Calculated properties

formula & system & method & remark & result \\
\hline
a-SiO$_{2}$ (4.1 OH/nm²) & band of the Si-O stretch of O bonded to Hf and Si (mixed with the motion of the slab's own bonds; Hf-O stretch of O bonded to Hf and Si; one mode per cell) at the reacting site after the step O-H* + HfCl4 → O-HfCl3* + HCl, A$_{cell}$ = 1.5 nm² & r²SCAN+rVV10 & one small patch, and a learned potential made the glass; the product may have lower forms & average length of the stretching bonds 1.589 Å; Cartesian interatomic force constant along the bond 29.4 eV/Å²; relative contribution of the named vibration to the band 61 % \\
bare ruthenium (0001) substrate & band of the symmetric Ru-C stretch of CH3 bonded to three Ru (mixed with the skeletal bend at Ru bonded to C and 9 Ru; one mode per cell) at the reacting site before the step Me* + H* → CH4 (earlier: CH4 dissociates at a bond to H), A$_{cell}$ = 1.0 nm² & rev-vdW-DF2 & - & average length of the stretching bonds 2.284 Å \\
Cl-terminated Ge(100)-(2×1) (one Cl per dimer atom) & band of the Ge-Cl stretch of Cl bonded to Ge (mixed with the motion of the slab's own bonds; 8 modes per cell), A$_{cell}$ = 1.3 nm² & r²SCAN+rVV10 & - & average length of the stretching bonds 2.152 Å; Cartesian interatomic force constant along the bond 13.6 eV/Å² \\
otherwise clean Si(001)-2×1 & band of the Si-Si stretch of Si bonded to two Si (mixed with the motion of the slab's own bonds; one mode per cell) at the reacting site after the step SiH2* → Si* + H2(g) (bridging the two atoms of one dimer (Si and Si)), 2.4 nm² cell & rev-vdW-DF2 & the product may have lower forms & average length of the stretching bonds 2.314 Å \\